Relaxed structures from a DFT study of the reaction O-SiH2(NEt2)* + H2O → O-SiH2(OH)* + HNEt2 (co-reactant's ligand exchange; following O-H* + SiH2(NEt2)2 → O-SiH2(NEt2)* + HNEt2; the grafted Si is bonded to one O of the surface) on hydroxylated α-Al2O3(0001), with 15.3 bridging OH per nm²

They can include metastable forms, forms that only their symmetry keeps from distorting, and reference structures, such as a clean host or a free molecule. Many lattices were held, and may come from another functional. Learned potentials proposed many of the starting structures, and made any amorphous part.

A slab (49 Al, 4 C, 32 H, 1 N, 84 O and 1 Si atoms), relaxed in r2SCAN+rVV10 with the first 35 atoms held:
171
Lattice="12.5758 0 0 -6.2879 10.891 0 0 0 25" pbc="T T F"
Al 0.001 0 6
Al 8.085 1.556 6
Al 3.594 3.112 6
Al -0.897 4.668 6
Al 7.187 6.224 6
Al 2.696 7.78 6
Al -1.796 9.335 6
O 11.002 0.59 6.137
O 1.299 1.069 6.137
O 3.871 1.453 6.137
O 6.511 2.146 6.137
O 9.383 2.625 6.137
O -0.621 3.009 6.137
O 2.019 3.702 6.137
O 4.892 4.181 6.137
O 7.464 4.565 6.137
O -2.472 5.258 6.137
O 0.401 5.737 6.137
O 2.972 6.121 6.137
O 5.612 6.814 6.137
O -4.091 7.293 6.137
O -1.519 7.677 6.137
O 1.121 8.369 6.137
O 3.994 8.848 6.137
O 6.565 9.233 6.137
O -3.37 9.925 6.137
O -0.498 10.404 6.137
O 2.074 10.789 6.137
Al 5.391 1.038 7.002
Al 0.899 2.594 7.002
Al 8.984 4.149 7.002
Al 4.492 5.705 7.002
Al 0.001 7.261 7.002
Al -4.491 8.817 7.002
Al 3.594 10.373 7.002
Al 2.696 0.519 7.278
Al 10.78 2.075 7.279
Al 6.289 3.631 7.278
Al 1.797 5.187 7.279
Al -2.694 6.742 7.278
Al 5.39 8.299 7.279
Al 0.899 9.855 7.277
O 4.277 0.066 8.277
O 6.789 0.559 8.277
O 9.599 0.932 8.278
O -0.215 1.623 8.277
O 2.297 2.115 8.274
O 5.109 2.487 8.276
O 7.869 3.178 8.279
O 10.38 3.672 8.274
O 0.617 4.045 8.277
O 3.377 4.736 8.281
O 5.888 5.226 8.274
O 8.7 5.6 8.277
O -1.112 6.289 8.279
O 1.399 6.783 8.277
O 4.205 7.153 8.282
O 6.97 7.847 8.277
O -3.093 8.338 8.274
O -0.281 8.711 8.276
O 2.478 9.403 8.278
O 4.991 9.894 8.276
O -4.774 10.268 8.276
Al 0.002 0.001 9.149
Al 3.595 3.109 9.147
Al -0.896 4.665 9.149
Al 7.185 6.222 9.147
Al 2.693 7.782 9.149
Al -1.794 9.333 9.145
Al 8.088 1.555 9.151
Al 5.392 1.037 9.605
Al 0.898 2.596 9.607
Al 8.981 4.151 9.606
Al 4.484 5.705 9.611
Al 0 7.261 9.606
Al -4.494 8.819 9.604
Al 3.593 10.374 9.607
O -0.626 3.235 10.449
O 8.363 0.12 10.462
O 11.188 0.48 10.463
O 1.113 0.966 10.46
O 3.874 1.674 10.456
O 6.699 2.031 10.464
O 9.197 2.521 10.462
O 2.211 3.584 10.461
O 4.711 4.073 10.459
O 7.463 4.789 10.46
O -2.286 5.146 10.462
O 0.221 5.64 10.47
O 2.954 6.339 10.48
O 5.799 6.7 10.457
O 8.296 7.188 10.457
O -1.523 7.9 10.454
O 1.308 8.255 10.467
O 3.806 8.74 10.457
O 6.565 9.461 10.457
O -3.185 9.814 10.459
O -0.682 10.297 10.459
Al 2.698 0.518 11.379
Al 10.781 2.079 11.381
Al 6.295 3.628 11.382
Al 1.797 5.165 11.411
Al -2.702 6.739 11.373
Al 5.398 8.303 11.379
Al 0.903 9.85 11.381
Al 12.556 0.027 11.719
Al 8.066 1.573 11.72
Al 3.582 3.125 11.71
Al -0.909 4.69 11.714
Al 7.161 6.244 11.715
Al 2.685 7.787 11.713
Al -1.82 9.357 11.708
O 0.624 4.216 12.545
O 4.241 7.323 12.527
O -0.278 8.871 12.55
O 6.945 0.433 12.605
H 4.828 0.597 12.641
O 9.609 1.105 12.564
O -0.419 1.554 12.618
O 2.461 1.995 12.602
H 0.325 2.184 12.624
O 5.122 2.649 12.559
O 7.664 3.096 12.624
O -2.038 3.565 12.607
H 8.421 3.709 12.647
O 3.186 4.645 12.613
O 6.042 5.108 12.608
H 3.931 5.272 12.626
O 8.704 5.77 12.562
O -1.319 6.227 12.609
H -0.61 6.892 12.568
O 6.769 7.769 12.618
O -2.946 8.225 12.595
H 7.526 8.382 12.639
O 2.274 9.304 12.628
O 5.141 9.784 12.598
O -4.766 10.44 12.562
O -2.216 10.873 12.621
O 1.597 6.679 12.706
H 3.034 9.913 12.661
H 7.336 0.146 13.435
H 2.871 1.699 13.42
H -1.627 3.28 13.429
H 6.451 4.82 13.429
H -2.557 7.949 13.43
H 5.518 9.486 13.431
H 9.775 1.373 13.469
H 5.291 2.914 13.464
H 0.793 4.48 13.478
H 8.857 6.051 13.464
H 4.399 7.485 13.457
H -0.121 9.103 13.466
H -4.601 10.703 13.468
Si 1.597 6.717 14.334
H 1.285 2.548 14.843
H 0.642 7.751 14.815
H 2.95 7.017 14.87
H -0.92 5.772 15.023
H 2.985 4.422 15.072
N 1.083 5.234 15.081
H -0.64 4.134 15.566
C 2.094 4.365 15.704
C -0.264 5.164 15.653
C 1.653 2.911 15.807
H 2.501 2.291 16.113
H 0.865 2.769 16.552
H 2.376 4.734 16.702
C -0.35 5.617 17.104
H -0.011 6.654 17.201
H -1.38 5.558 17.467
H 0.267 4.997 17.76

A slab (49 Al, 4 C, 32 H, 1 N, 84 O and 1 Si atoms), relaxed in r2SCAN+rVV10 with the first 35 atoms held:
171
Lattice="12.5758 0 0 -6.2879 10.891 0 0 0 25" pbc="T T F"
Al 0.001 0 6
Al 8.085 1.556 6
Al 3.594 3.112 6
Al -0.897 4.668 6
Al 7.187 6.224 6
Al 2.696 7.78 6
Al -1.796 9.335 6
O 11.002 0.59 6.137
O 1.299 1.069 6.137
O 3.871 1.453 6.137
O 6.511 2.146 6.137
O 9.383 2.625 6.137
O -0.621 3.009 6.137
O 2.019 3.702 6.137
O 4.892 4.181 6.137
O 7.464 4.565 6.137
O -2.472 5.258 6.137
O 0.401 5.737 6.137
O 2.972 6.121 6.137
O 5.612 6.814 6.137
O -4.091 7.293 6.137
O -1.519 7.677 6.137
O 1.121 8.369 6.137
O 3.994 8.848 6.137
O 6.565 9.233 6.137
O -3.37 9.925 6.137
O -0.498 10.404 6.137
O 2.074 10.789 6.137
Al 5.391 1.038 7.002
Al 0.899 2.594 7.002
Al 8.984 4.149 7.002
Al 4.492 5.705 7.002
Al 0.001 7.261 7.002
Al -4.491 8.817 7.002
Al 3.594 10.373 7.002
Al 2.696 0.519 7.278
Al 10.78 2.075 7.278
Al 6.289 3.631 7.278
Al 1.797 5.187 7.279
Al -2.694 6.742 7.278
Al 5.39 8.299 7.279
Al 0.899 9.855 7.278
O 4.277 0.066 8.277
O 6.789 0.559 8.276
O 9.599 0.931 8.277
O -0.215 1.623 8.277
O 2.297 2.116 8.275
O 5.108 2.487 8.276
O 7.869 3.178 8.278
O 10.381 3.671 8.274
O 0.617 4.046 8.277
O 3.376 4.736 8.283
O 5.888 5.226 8.274
O 8.699 5.6 8.275
O -1.111 6.289 8.279
O 1.398 6.783 8.278
O 4.204 7.153 8.283
O 6.97 7.847 8.277
O -3.093 8.339 8.274
O -0.281 8.71 8.277
O 2.478 9.402 8.278
O 4.991 9.894 8.276
O -4.774 10.268 8.276
Al 0.002 0.001 9.149
Al 8.088 1.555 9.15
Al 3.595 3.11 9.148
Al -0.896 4.665 9.148
Al 7.184 6.222 9.146
Al -1.794 9.333 9.145
Al 2.692 7.781 9.15
Al 5.391 1.037 9.605
Al 0.899 2.597 9.608
Al 8.981 4.15 9.604
Al 4.483 5.705 9.612
Al 0 7.26 9.608
Al -4.494 8.82 9.604
Al 3.593 10.374 9.607
O 8.362 0.119 10.461
O 11.188 0.48 10.462
O 1.113 0.966 10.461
O 3.872 1.675 10.456
O 6.698 2.031 10.464
O 9.196 2.518 10.458
O -0.623 3.236 10.451
O 2.205 3.586 10.468
O 4.711 4.072 10.457
O 7.464 4.789 10.459
O -2.286 5.148 10.458
O 0.222 5.64 10.475
O 2.952 6.339 10.483
O 5.8 6.7 10.455
O 8.296 7.188 10.456
O -1.523 7.901 10.455
O 1.307 8.254 10.47
O 3.806 8.74 10.455
O 6.566 9.461 10.456
O -3.186 9.815 10.46
O -0.682 10.298 10.459
Al 2.697 0.519 11.382
Al 10.78 2.078 11.379
Al 6.295 3.628 11.381
Al 1.796 5.168 11.424
Al -2.702 6.741 11.374
Al 5.399 8.303 11.378
Al 0.903 9.85 11.381
Al 12.555 0.027 11.719
Al 8.066 1.572 11.719
Al 3.583 3.125 11.709
Al -0.914 4.69 11.71
Al 7.161 6.245 11.713
Al 2.688 7.787 11.713
Al -1.821 9.358 11.708
O 4.245 7.323 12.522
O 6.944 0.433 12.605
H 4.826 0.6 12.641
O 9.608 1.103 12.563
O -0.421 1.554 12.618
O 2.457 1.999 12.601
H 0.324 2.182 12.631
O 5.122 2.649 12.559
O 7.665 3.096 12.623
O -2.049 3.562 12.588
H 8.423 3.706 12.645
O 0.613 4.233 12.573
O 3.192 4.648 12.607
O 6.044 5.108 12.605
H 3.937 5.276 12.618
O 8.703 5.772 12.565
O -1.324 6.224 12.609
H -0.611 6.885 12.581
O 6.771 7.769 12.616
O -2.945 8.226 12.597
H 7.527 8.382 12.639
O -0.279 8.872 12.55
O 2.275 9.304 12.627
O 5.14 9.785 12.597
O -4.767 10.441 12.563
O -2.217 10.875 12.62
O 1.606 6.682 12.724
H 3.035 9.914 12.66
H 7.337 0.148 13.435
H 2.854 1.708 13.427
H -1.66 3.287 13.424
H 6.455 4.818 13.425
H -2.553 7.947 13.43
H 5.513 9.487 13.431
H 9.777 1.367 13.468
H 5.291 2.912 13.464
H 0.704 4.53 13.501
H 8.847 6.065 13.465
H 4.401 7.476 13.454
H -0.127 9.12 13.464
H -4.603 10.703 13.47
Si 1.617 6.775 14.35
H -1.675 5.062 14.723
H 1.157 2.603 14.823
H 0.693 7.84 14.816
H 2.901 4.411 14.872
H 2.987 7.076 14.85
N 1.068 5.341 15.176
H -1.08 3.606 15.551
C 2.101 4.388 15.617
C -1.304 4.67 15.673
C 1.602 2.956 15.758
H 2.441 2.299 16.013
C -0.069 5.45 16.105
H -0.349 6.504 16.215
H -2.097 4.761 16.424
H 0.86 2.855 16.555
H 2.527 4.718 16.58
H 0.261 5.118 17.1

A slab (49 Al, 4 C, 32 H, 1 N, 84 O and 1 Si atoms), relaxed in r2SCAN+rVV10 with the first 35 atoms held:
171
Lattice="12.5758 0 0 -6.2879 10.891 0 0 0 25" pbc="T T F"
Al 0.001 0 6
Al 8.085 1.556 6
Al 3.594 3.112 6
Al -0.897 4.668 6
Al 7.187 6.224 6
Al 2.696 7.78 6
Al -1.796 9.335 6
O 11.002 0.59 6.137
O 1.299 1.069 6.137
O 3.871 1.453 6.137
O 6.511 2.146 6.137
O 9.383 2.625 6.137
O -0.621 3.009 6.137
O 2.019 3.702 6.137
O 4.892 4.181 6.137
O 7.464 4.565 6.137
O -2.472 5.258 6.137
O 0.401 5.737 6.137
O 2.972 6.121 6.137
O 5.612 6.814 6.137
O -4.091 7.293 6.137
O -1.519 7.677 6.137
O 1.121 8.369 6.137
O 3.994 8.848 6.137
O 6.565 9.233 6.137
O -3.37 9.925 6.137
O -0.498 10.404 6.137
O 2.074 10.789 6.137
Al 5.391 1.038 7.002
Al 0.899 2.594 7.002
Al 8.984 4.149 7.002
Al 4.492 5.705 7.002
Al 0.001 7.261 7.002
Al -4.491 8.817 7.002
Al 3.594 10.373 7.002
Al 2.696 0.519 7.277
Al 10.78 2.075 7.279
Al 6.289 3.63 7.278
Al 1.797 5.187 7.279
Al -2.693 6.742 7.277
Al 5.389 8.3 7.28
Al 0.9 9.854 7.278
O 4.279 0.064 8.277
O 6.789 0.56 8.276
O 9.598 0.934 8.277
O -0.213 1.623 8.276
O 2.298 2.113 8.272
O 5.107 2.488 8.277
O 7.867 3.181 8.281
O 10.378 3.672 8.274
O 0.617 4.044 8.276
O 3.377 4.735 8.281
O 5.887 5.226 8.277
O 8.697 5.599 8.277
O -1.111 6.288 8.278
O 1.402 6.782 8.278
O 4.204 7.152 8.285
O 6.969 7.847 8.276
O -3.092 8.338 8.273
O -0.278 8.709 8.276
O 2.478 9.404 8.278
O 4.991 9.895 8.276
O -4.772 10.268 8.275
Al 3.593 3.109 9.143
Al -0.896 4.665 9.147
Al 7.182 6.226 9.143
Al -1.791 9.329 9.145
Al 0.002 0.001 9.152
Al 8.088 1.555 9.152
Al 2.693 7.785 9.158
Al 5.393 1.031 9.604
Al 0.895 2.593 9.606
Al 8.979 4.153 9.605
Al 4.483 5.708 9.61
Al 0.007 7.258 9.607
Al -4.493 8.822 9.601
Al 3.594 10.377 9.61
O -0.629 3.235 10.446
O 8.303 7.187 10.448
O 8.363 0.126 10.461
O 11.189 0.488 10.459
O 1.116 0.965 10.462
O 3.872 1.665 10.453
O 6.695 2.033 10.463
O 9.19 2.526 10.464
O 2.209 3.578 10.459
O 4.704 4.073 10.464
O 7.456 4.795 10.467
O -2.287 5.147 10.46
O 0.223 5.636 10.469
O 2.963 6.326 10.493
O 5.796 6.707 10.463
O -1.519 7.897 10.452
O 1.315 8.244 10.47
O 3.804 8.741 10.455
O 6.569 9.468 10.451
O -3.18 9.808 10.458
O -0.676 10.293 10.46
Al 2.698 0.5 11.381
Al 10.776 2.081 11.382
Al 6.285 3.631 11.369
Al 1.798 5.16 11.414
Al -2.695 6.738 11.371
Al 5.399 8.334 11.384
Al 0.917 9.844 11.38
Al -0.015 0.04 11.727
Al 8.057 1.583 11.724
Al 3.567 3.088 11.701
Al -0.907 4.688 11.71
Al 7.174 6.266 11.7
Al 2.707 7.77 11.732
Al -1.808 9.349 11.708
O 5.123 2.66 12.548
O 0.624 4.21 12.543
O -0.267 8.861 12.548
O 6.944 0.435 12.609
H 4.841 0.58 12.637
O 9.599 1.123 12.566
O -0.419 1.568 12.617
O 2.454 1.97 12.601
H 0.317 2.207 12.618
O 7.641 3.121 12.619
O -2.044 3.572 12.602
H 8.402 3.73 12.644
O 3.175 4.594 12.632
H 3.998 5.1 12.62
O 5.994 5.166 12.614
O 8.697 5.769 12.563
O -1.316 6.224 12.604
H -0.606 6.888 12.571
O 4.261 7.46 12.6
O 6.785 7.785 12.598
O -2.938 8.22 12.594
H 7.533 8.407 12.632
O 2.276 9.303 12.615
O 5.127 9.821 12.571
O -4.763 10.429 12.557
O -2.208 10.864 12.62
O 1.624 6.656 12.717
H 3.05 9.894 12.657
H 4.671 6.67 12.958
H 7.345 0.139 13.431
H 2.849 1.683 13.429
H -1.64 3.285 13.426
H 6.391 4.865 13.438
H -2.553 7.946 13.431
H 5.361 9.452 13.426
H 9.778 1.365 13.475
H 5.311 2.846 13.467
H 0.77 4.482 13.479
H 8.849 6.062 13.463
H -0.096 9.08 13.465
H -4.601 10.669 13.47
Si 1.645 6.679 14.351
H 1.134 2.512 14.799
H 0.745 7.762 14.833
H 3.011 6.876 14.884
H -0.935 5.878 15.004
H 2.891 4.314 15.101
N 1.03 5.216 15.071
H -0.766 4.215 15.511
C -0.326 5.216 15.627
C 1.981 4.291 15.707
C 1.471 2.858 15.78
H 2.275 2.199 16.124
H 0.642 2.748 16.485
H 2.255 4.634 16.717
C -0.405 5.638 17.088
H 0.01 6.641 17.222
H -1.444 5.649 17.429
H 0.149 4.955 17.738

A slab (49 Al, 4 C, 34 H, 1 N, 85 O and 1 Si atoms), relaxed in r2SCAN+rVV10 with the first 35 atoms held:
174
Lattice="12.5758 0 0 -6.2879 10.891 0 0 0 25" pbc="T T F"
Al 0.001 0 6
Al 8.085 1.556 6
Al 3.594 3.112 6
Al -0.897 4.668 6
Al 7.187 6.224 6
Al 2.696 7.78 6
Al -1.796 9.335 6
O 11.002 0.59 6.137
O 1.299 1.069 6.137
O 3.871 1.453 6.137
O 6.511 2.146 6.137
O 9.383 2.625 6.137
O -0.621 3.009 6.137
O 2.019 3.702 6.137
O 4.892 4.181 6.137
O 7.464 4.565 6.137
O -2.472 5.258 6.137
O 0.401 5.737 6.137
O 2.972 6.121 6.137
O 5.612 6.814 6.137
O -4.091 7.293 6.137
O -1.519 7.677 6.137
O 1.121 8.369 6.137
O 3.994 8.848 6.137
O 6.565 9.233 6.137
O -3.37 9.925 6.137
O -0.498 10.404 6.137
O 2.074 10.788 6.137
Al 5.39 1.038 7.002
Al 0.899 2.594 7.002
Al 8.984 4.149 7.002
Al 4.492 5.705 7.002
Al 0.001 7.261 7.002
Al -4.49 8.817 7.002
Al 3.594 10.373 7.002
Al 2.696 0.519 7.277
Al 10.78 2.075 7.279
Al 6.289 3.631 7.278
Al 1.797 5.187 7.279
Al -2.694 6.742 7.278
Al 5.39 8.299 7.28
Al 0.899 9.855 7.278
O 4.277 0.066 8.277
O 6.789 0.559 8.277
O 9.599 0.932 8.278
O -0.215 1.624 8.278
O 2.297 2.114 8.273
O 5.108 2.487 8.275
O 7.87 3.178 8.28
O 10.381 3.671 8.276
O 0.616 4.046 8.277
O 3.377 4.736 8.281
O 5.889 5.226 8.274
O 8.7 5.6 8.277
O -1.112 6.289 8.28
O 1.399 6.783 8.279
O 4.205 7.153 8.283
O 6.97 7.846 8.278
O -3.093 8.338 8.275
O -0.281 8.711 8.277
O 2.478 9.403 8.279
O 4.991 9.894 8.277
O -4.774 10.267 8.276
Al 0.002 0.001 9.149
Al 3.595 3.109 9.146
Al -0.897 4.665 9.15
Al 7.186 6.221 9.148
Al -1.795 9.334 9.145
Al 8.087 1.555 9.152
Al 2.694 7.783 9.151
Al 5.392 1.037 9.605
Al 0.897 2.595 9.606
Al 8.981 4.15 9.607
Al 4.486 5.704 9.609
Al 0 7.262 9.607
Al -4.495 8.818 9.604
Al 3.593 10.375 9.609
O 8.362 0.12 10.463
O 11.188 0.481 10.464
O 1.112 0.965 10.461
O 3.872 1.673 10.456
O 6.698 2.031 10.465
O 9.198 2.52 10.464
O -0.622 3.237 10.456
O 2.209 3.583 10.456
O 4.711 4.072 10.456
O 7.464 4.789 10.461
O -2.285 5.146 10.462
O 0.222 5.64 10.473
O 2.957 6.343 10.478
O 5.799 6.7 10.458
O 8.296 7.187 10.458
O -1.524 7.9 10.455
O 1.306 8.255 10.47
O 3.805 8.741 10.458
O 6.565 9.46 10.457
O -3.187 9.814 10.459
O -0.683 10.297 10.458
Al 2.695 0.516 11.38
Al 10.783 2.079 11.386
Al 6.293 3.628 11.385
Al 1.804 5.171 11.398
Al -2.703 6.74 11.376
Al 5.397 8.301 11.379
Al 0.902 9.852 11.383
Al 12.553 0.023 11.719
Al 8.066 1.575 11.721
Al 3.581 3.122 11.706
Al -0.91 4.693 11.715
Al 7.161 6.243 11.716
Al 2.683 7.788 11.717
Al -1.822 9.357 11.707
O 0.634 4.219 12.547
O 4.24 7.319 12.53
O -0.281 8.875 12.55
O 6.942 0.436 12.603
H 4.826 0.599 12.64
O 9.608 1.106 12.566
O -0.42 1.548 12.622
O 2.457 1.996 12.607
H 0.335 2.163 12.642
O 5.118 2.653 12.564
O 7.663 3.097 12.624
O -2.034 3.566 12.608
H 8.417 3.712 12.648
O 3.183 4.646 12.592
O 6.041 5.109 12.606
H 3.927 5.274 12.603
O 8.704 5.77 12.564
O -1.32 6.226 12.61
H -0.613 6.894 12.579
O 6.768 7.768 12.618
O -2.946 8.225 12.595
H 7.524 8.381 12.641
O 2.27 9.306 12.628
O 5.138 9.781 12.599
O -4.768 10.44 12.562
O -2.218 10.875 12.619
O 1.6 6.674 12.714
H 3.029 9.915 12.666
H 7.32 0.157 13.441
H 2.877 1.69 13.416
H -1.634 3.28 13.435
H 6.439 4.824 13.434
H -2.566 7.956 13.436
H 5.519 9.488 13.432
H 9.774 1.362 13.474
H 5.272 2.928 13.469
H 0.849 4.463 13.455
H 8.859 6.045 13.468
H 4.397 7.507 13.455
H -0.138 9.118 13.466
H -4.607 10.709 13.468
Si 1.57 6.763 14.345
H 4.062 5.149 14.842
H 0.449 7.635 14.777
H 2.199 3.472 14.851
H -0.796 5.45 14.85
H 2.843 7.323 14.855
H -0.224 3.839 15.263
N 1.264 5.321 15.261
C -0.129 4.906 15.527
C 2.233 4.268 15.611
C 3.666 4.741 15.774
H 4.289 3.887 16.059
H 1.903 3.822 16.557
H 3.751 5.493 16.562
C -0.571 5.114 16.968
H 1.695 6.486 17.036
H -1.576 4.707 17.113
H -0.592 6.177 17.219
H 2.494 7.645 17.625
H 0.097 4.62 17.678
O 1.91 6.924 17.876

A slab (49 Al, 4 C, 34 H, 1 N, 85 O and 1 Si atoms), relaxed in r2SCAN+rVV10 with the first 35 atoms held:
174
Lattice="12.5758 0 0 -6.2879 10.891 0 0 0 25" pbc="T T F"
Al 0.001 0 6
Al 8.085 1.556 6
Al 3.594 3.112 6
Al -0.897 4.668 6
Al 7.187 6.224 6
Al 2.696 7.78 6
Al -1.796 9.335 6
O 11.002 0.59 6.137
O 1.299 1.069 6.137
O 3.871 1.453 6.137
O 6.511 2.146 6.137
O 9.383 2.625 6.137
O -0.621 3.009 6.137
O 2.019 3.702 6.137
O 4.892 4.181 6.137
O 7.464 4.565 6.137
O -2.472 5.258 6.137
O 0.401 5.737 6.137
O 2.972 6.121 6.137
O 5.612 6.814 6.137
O -4.091 7.293 6.137
O -1.519 7.677 6.137
O 1.121 8.369 6.137
O 3.994 8.848 6.137
O 6.565 9.233 6.137
O -3.37 9.925 6.137
O -0.498 10.404 6.137
O 2.074 10.788 6.137
Al 5.39 1.038 7.002
Al 0.899 2.594 7.002
Al 8.984 4.149 7.002
Al 4.492 5.705 7.002
Al 0.001 7.261 7.002
Al -4.49 8.817 7.002
Al 3.594 10.373 7.002
Al 2.696 0.519 7.278
Al 10.781 2.076 7.279
Al 6.289 3.632 7.278
Al 1.797 5.187 7.281
Al -2.694 6.742 7.28
Al 5.391 8.299 7.279
Al 0.898 9.855 7.277
O 4.278 0.065 8.277
O 6.789 0.559 8.276
O 9.599 0.932 8.277
O -0.215 1.624 8.277
O 2.297 2.116 8.274
O 5.107 2.488 8.274
O 7.869 3.179 8.278
O 10.38 3.671 8.274
O 0.616 4.047 8.279
O 3.377 4.738 8.281
O 5.888 5.227 8.274
O 8.699 5.6 8.276
O -1.109 6.289 8.284
O 1.399 6.782 8.281
O 4.205 7.154 8.282
O 6.97 7.847 8.278
O -3.093 8.337 8.275
O -0.28 8.71 8.278
O 2.48 9.403 8.278
O 4.992 9.895 8.276
O -4.773 10.267 8.276
Al 0.003 0.004 9.147
Al 8.087 1.557 9.148
Al 3.593 3.112 9.145
Al 7.184 6.222 9.147
Al 2.694 7.781 9.146
Al -1.794 9.331 9.148
Al -0.898 4.664 9.157
Al 5.39 1.039 9.602
Al 0.899 2.603 9.61
Al 8.982 4.152 9.606
Al 4.483 5.705 9.613
Al 0.003 7.257 9.615
Al -4.493 8.818 9.604
Al 3.595 10.376 9.603
O 3.872 1.674 10.45
O 8.362 0.122 10.459
O 11.187 0.48 10.463
O 1.111 0.964 10.456
O 6.698 2.033 10.459
O 9.196 2.519 10.459
O -0.626 3.234 10.452
O 2.208 3.592 10.462
O 4.711 4.072 10.454
O 7.462 4.789 10.46
O -2.286 5.145 10.458
O 0.223 5.638 10.492
O 2.959 6.343 10.484
O 5.798 6.701 10.459
O 8.294 7.187 10.457
O -1.521 7.902 10.458
O 1.313 8.264 10.468
O 3.814 8.741 10.456
O 6.566 9.46 10.457
O -3.183 9.812 10.458
O -0.685 10.298 10.459
Al 2.697 0.516 11.371
Al 10.784 2.08 11.377
Al 6.29 3.627 11.382
Al 1.8 5.178 11.446
Al -2.705 6.738 11.372
Al 5.404 8.302 11.382
Al 0.894 9.861 11.372
Al 12.558 0.023 11.715
Al 8.067 1.58 11.715
Al 3.578 3.125 11.699
Al -0.91 4.691 11.731
Al 7.159 6.241 11.715
Al 2.7 7.79 11.699
Al -1.817 9.355 11.717
O 4.24 7.334 12.545
O 6.934 0.446 12.586
H 4.819 0.606 12.634
O 9.609 1.103 12.563
O -0.416 1.547 12.62
O 2.444 1.997 12.582
H 0.348 2.15 12.62
O 5.116 2.647 12.554
O 7.662 3.097 12.623
O -2.05 3.557 12.591
H 8.414 3.716 12.642
O 0.621 4.263 12.577
O 3.185 4.634 12.612
O 6.034 5.108 12.604
O 8.697 5.768 12.561
O -1.35 6.222 12.607
H -0.627 6.87 12.594
O 6.768 7.767 12.619
O -2.947 8.227 12.601
H 7.526 8.378 12.641
O -0.268 8.883 12.559
O 2.323 9.355 12.59
O 5.14 9.789 12.596
H 3.077 9.978 12.584
O -4.764 10.434 12.553
O -2.221 10.879 12.617
H 3.928 5.258 12.66
O 1.61 6.717 12.702
H 2.843 1.709 13.407
H -1.676 3.288 13.435
H 6.429 4.822 13.433
H -2.558 7.937 13.431
H 5.494 9.506 13.443
H 7.241 0.204 13.463
H 9.767 1.371 13.469
H 5.272 2.901 13.464
H 0.814 4.078 13.522
H 8.865 6.041 13.464
H 4.444 7.461 13.471
H -0.106 9.055 13.492
H -4.572 10.66 13.463
H 1.909 8.907 14.11
Si 1.511 6.788 14.331
H 3.297 3.356 14.736
H 0.256 6.185 14.833
O 1.492 8.356 14.824
H 1.373 1.636 15.004
H 2.664 6.09 14.967
H -0.946 2.51 15.195
H -1.137 4.275 15.168
N 0.807 3.589 15.373
H 3.733 1.911 15.7
C 1.623 2.428 15.724
C 3.095 2.799 15.656
C -0.619 3.446 15.667
H 1.167 4.409 15.855
H 3.369 3.444 16.497
H 1.388 2.031 16.724
C -0.991 3.447 17.146
H 10.503 3.351 17.27
H -0.683 4.384 17.617
H -0.522 2.622 17.687
